* 1T-TiTe2 (P-3m1): SCAN density of states within about 0.2 eV of the Fermi level 0.412 states/eV per atom, mean Fermi velocity 4.867 10⁵ m/s